Task: estimate the HISS result for MgY3O (Pm-3m).
Answer: average DOS within approximately ±0.4 eV of the Fermi level 0.437 states/eV per atom, Voigt–Reuss–Hill shear modulus 55.65 GPa, Hill-averaged Young's modulus 134.1 GPa, ω$_{max}$(Γ) of the simulation cell 355.5 cm^-1, Voigt-Reuss-Hill Poisson ratio ν$_{VRH}$ 0.205 and aggregate compressional wave velocity V$_P$ 5.761 km s⁻¹

Task: estimate the r2SCAN result for Y$_3$SbSe$_2$ (Immm, #71) (lattice parameters set to Y$_3$SbTe$_2$ values).
Answer: mean distance to the closest neighbouring atom 3.072 Å and average Se-site bond length (6 nearest neighbors) 3.083 Å